formula & symmetry & functional & remark & result \\
\hline
Ba3Co(CN)3 & P63/m & HSE06 with spin–orbit coupling & - & intrinsic Seebeck coefficient at 600 K -244 μV/K; intrinsic Seebeck coefficient at 900 K -152 μV/K \\
AgSnAsTe3 & P21/m & HSE06 with spin–orbit coupling & - & intrinsic Seebeck coefficient at 600 K -102 μV/K; intrinsic Seebeck coefficient at 900 K -102 μV/K \\
CdIn4P4S & R3m & HSE06 with spin–orbit coupling & - & intrinsic Seebeck coefficient at 600 K -813 μV/K \\
Ca3Ga5 & Cmcm & r²SCAN with spin–orbit coupling & The undoped crystal's own electrons and holes change the coefficient by 10 μV/K or more up to 10²¹ per cm³ at 300 K, up to 10²¹ at 600 K and up to 10²¹ at 900 K, and the second set's often at heavier doping and lower temperature too. Those values hang on the overlap, and on giving electrons and holes the same relaxation time. r2SCAN can close a real gap. HSE06 gives these bands no gap & intrinsic Seebeck coefficient along the b axis at room temperature 2 μV/K \\
aluminum monoxycarbide & R3̄m & r²SCAN with spin–orbit coupling & The undoped crystal's own electrons and holes change the coefficient by 10 μV/K or more up to 10¹⁸ per cm³ at 900 K, and the second set's often at heavier doping and lower temperature too. Those values hang on the gap, and on giving electrons and holes the same relaxation time. r2SCAN usually makes a gap too narrow. HSE06 gives these bands a gap of 1.76 eV & intrinsic Seebeck coefficient at 600 K -519 μV/K \\
Ge₃Te₂Se & P3̄m1 & r²SCAN with spin–orbit coupling & The undoped crystal's own electrons and holes change the coefficient by 10 μV/K or more up to 10¹⁸ per cm³ at 300 K, up to 10¹⁹ at 600 K and up to 10²⁰ at 900 K, and the second set's often at heavier doping and lower temperature too. Those values hang on the gap, and on giving electrons and holes the same relaxation time. r2SCAN usually makes a gap too narrow. HSE06 gives these bands a gap of 0.29 eV & Seebeck coefficient along a at zero doping and T = 900 K 33 μV/K \\
K₂NaBP₂ & C2/m & r²SCAN with spin–orbit coupling & - & intrinsic Seebeck coefficient along the direction of highest electrical conductivity at 900 K 483 μV/K; S (undoped, second-best conducting axis, 900 K) -942 μV/K; thermopower S at 900 K (undoped, direction of third-highest electrical conductivity) -712 μV/K \\
WMo3S8 & P-6m2 & r²SCAN with spin–orbit coupling & The undoped crystal's own electrons and holes change the coefficient by 10 μV/K or more up to 10¹⁸ per cm³ at 900 K, and the second set's often at heavier doping and lower temperature too. Those values hang on the gap, and on giving electrons and holes the same relaxation time. r2SCAN usually makes a gap too narrow & intrinsic Seebeck coefficient along the c axis at 600 K -270 μV/K \\
Ba₃Ta₂S₈ & P2/m & HSE06 with spin–orbit coupling & - & intrinsic Seebeck coefficient along the direction of highest electrical conductivity at 600 K -204 μV/K; S (undoped, second-best conducting axis, 600 K) -663 μV/K; thermopower S at 600 K (undoped, direction of third-highest electrical conductivity) -403 μV/K \\
Sr₃In₄Pb & Cmcm & r²SCAN with spin–orbit coupling & The undoped crystal's own electrons and holes change the coefficient by 10 μV/K or more up to 10²⁰ per cm³ at 300 K, up to 10²¹ at 600 K and up to 10²¹ at 900 K, and the second set's often at heavier doping and lower temperature too. Those values hang on the overlap, and on giving electrons and holes the same relaxation time. r2SCAN can close a real gap. HSE06 gives these bands no gap & intrinsic Seebeck coefficient along the b axis at room temperature 1 μV/K; intrinsic Seebeck coefficient along the b axis at 600 K 0 μV/K; intrinsic Seebeck coefficient along the b axis at 900 K -1 μV/K \\
ordered Mg₀.₂Cd₀.₈Te & I4̄m2 & r²SCAN with spin–orbit coupling & - & Seebeck coefficient along a at zero doping and T = 600 K -709 μV/K; intrinsic Seebeck coefficient along the c axis at 600 K -816 μV/K \\
BaHfN₂ & P4/nmm & r²SCAN with spin–orbit coupling & - & intrinsic Seebeck coefficient along the c axis at 900 K 292 μV/K \\
Ba₂Ge & Pnma & r²SCAN with spin–orbit coupling & The undoped crystal's own electrons and holes change the coefficient by 10 μV/K or more up to 10¹⁸ per cm³ at 300 K, up to 10¹⁹ at 600 K and up to 10²⁰ at 900 K, and the second set's often at heavier doping and lower temperature too. Those values, of which some even have their sign reversed, hang on the gap, and on giving electrons and holes the same relaxation time. r2SCAN usually makes a gap too narrow. HSE06 gives these bands a gap of 0.33 eV & intrinsic Seebeck coefficient along the b axis at 900 K 2 μV/K \\
Cu₂CdSnSe₂S₂ & Fmm2 & HSE06 with spin–orbit coupling & - & intrinsic Seebeck coefficient at 600 K -490 μV/K; intrinsic Seebeck coefficient at 900 K -310 μV/K \\
HgInPSe & R3m & HSE06 with spin–orbit coupling & - & Seebeck coefficient along a at zero doping and T = 300 K -632 μV/K; Seebeck coefficient along a at zero doping and T = 600 K -337 μV/K; Seebeck coefficient along a at zero doping and T = 900 K -219 μV/K; intrinsic Seebeck coefficient along the c axis at room temperature -880 μV/K; intrinsic Seebeck coefficient along the c axis at 600 K -440 μV/K; intrinsic Seebeck coefficient along the c axis at 900 K -290 μV/K \\
chalcostibite-type copper antimony diselenide & - & r²SCAN with spin–orbit coupling & The undoped crystal's own electrons and holes change the coefficient by 10 μV/K or more up to 10¹⁸ per cm³ at 600 K and up to 10²⁰ at 900 K, and the second set's often at heavier doping and lower temperature too. Those values, of which some even have their sign reversed, hang on the gap, and on giving electrons and holes the same relaxation time. r2SCAN usually makes a gap too narrow & Seebeck coefficient along a at zero doping and T = 300 K -725 μV/K; intrinsic Seebeck coefficient along the b axis at room temperature -750 μV/K \\
ordered Sr₁.₂₅Ca₀.₇₅Si & Pm & HSE06 with spin–orbit coupling & - & S (undoped, second-best conducting axis, 900 K) 26 μV/K \\
BTe & R3̄m & HSE06 with spin–orbit coupling & - & Seebeck coefficient along a at zero doping and T = 900 K -158 μV/K \\
ordered GeSe₀.₂₅S₀.₇₅ & Pm & HSE06 with spin–orbit coupling & - & thermopower S at 600 K (undoped, direction of third-highest electrical conductivity) 85 μV/K \\
Rh₈Zn₅B₄ & Cmmm & r²SCAN with spin–orbit coupling & The undoped crystal's own electrons and holes change the coefficient by 10 μV/K or more up to 10²¹ per cm³ at 300 K, up to 10²¹ at 600 K and up to 10²¹ at 900 K, and the second set's often at heavier doping and lower temperature too. Those values hang on the overlap, and on giving electrons and holes the same relaxation time. r2SCAN can close a real gap & intrinsic Seebeck coefficient along the c axis at room temperature 6 μV/K \\
ordered AgTe₀.₅SeS₀.₅ & Cc & HSE06 with spin–orbit coupling & - & intrinsic Seebeck coefficient at 600 K -31 μV/K \\
Ca3SnTe4 & P4/mmm & r²SCAN with spin–orbit coupling & The undoped crystal's own electrons and holes change the coefficient by 10 μV/K or more up to 10¹⁸ per cm³ at 900 K, and the second set's often at heavier doping and lower temperature too. Those values hang on the gap, and on giving electrons and holes the same relaxation time. r2SCAN usually makes a gap too narrow. HSE06 gives these bands a gap of 0.86 eV & intrinsic Seebeck coefficient at room temperature 156 μV/K \\
Ba6TeSe3S2 & C2/m & r²SCAN with spin–orbit coupling & - & intrinsic Seebeck coefficient along the direction of highest electrical conductivity at 900 K -260 μV/K \\
Bi₃SbTe₆ & R3̄m & r²SCAN with spin–orbit coupling & The undoped crystal's own electrons and holes change the coefficient by 10 μV/K or more up to 10¹⁹ per cm³ at 300 K, up to 10²⁰ at 600 K and up to 10²⁰ at 900 K, and the second set's often at heavier doping and lower temperature too. Those values hang on the gap, and on giving electrons and holes the same relaxation time. r2SCAN usually makes a gap too narrow. HSE06 gives these bands a gap of 0.12 eV & intrinsic Seebeck coefficient at 900 K 12 μV/K \\
Ba₂P₇Cl & P2₁/m & HSE06 with spin–orbit coupling & - & intrinsic Seebeck coefficient along the direction of highest electrical conductivity at 900 K 460 μV/K; S (undoped, second-best conducting axis, 900 K) -1048 μV/K; thermopower S at 900 K (undoped, direction of third-highest electrical conductivity) -980 μV/K \\
WAl₅ & P6₃22 & HSE06 with spin–orbit coupling & - & intrinsic Seebeck coefficient at 900 K -1 μV/K \\
Sr3Al2Si2 & Immm & r²SCAN with spin–orbit coupling & The undoped crystal's own electrons and holes change the coefficient by 10 μV/K or more up to 10²¹ per cm³ at 300 K, up to 10²¹ at 600 K and up to 10²¹ at 900 K, and the second set's often at heavier doping and lower temperature too. Those values, of which some even have their sign reversed, hang on the overlap, and on giving electrons and holes the same relaxation time. r2SCAN can close a real gap. HSE06 gives these bands no gap & intrinsic Seebeck coefficient along the b axis at room temperature 9 μV/K \\
ordered Ge₀.₃₁₂₅Si₀.₆₈₇₅ & P1 & HSE06 with spin–orbit coupling & - & intrinsic Seebeck coefficient at 900 K -29 μV/K \\
calcium metaplumbate & Pnma & r²SCAN with spin–orbit coupling & The undoped crystal's own electrons and holes change the coefficient by 10 μV/K or more up to 10¹⁸ per cm³ at 900 K, and the second set's often at heavier doping and lower temperature too. Those values hang on the gap, and on giving electrons and holes the same relaxation time. r2SCAN usually makes a gap too narrow. HSE06 gives these bands a gap of 1.70 eV & Seebeck coefficient along a at zero doping and T = 600 K -572 μV/K; intrinsic Seebeck coefficient along the b axis at 600 K -450 μV/K; intrinsic Seebeck coefficient along the c axis at 600 K -683 μV/K \\
YPtGe₂ & Immm & HSE06 with spin–orbit coupling & - & intrinsic Seebeck coefficient along the b axis at room temperature 7 μV/K; intrinsic Seebeck coefficient along the b axis at 600 K 11 μV/K \\
ordered GeSe₀.₇₅S₀.₂₅ & P1̄ & HSE06 with spin–orbit coupling & - & intrinsic Seebeck coefficient along the direction of highest electrical conductivity at 600 K -731 μV/K; S (undoped, second-best conducting axis, 600 K) -627 μV/K; thermopower S at 600 K (undoped, direction of third-highest electrical conductivity) -362 μV/K \\
alpha-silver antimony sulfide & C2/c & r²SCAN with spin–orbit coupling & - & intrinsic Seebeck coefficient at 900 K -347 μV/K \\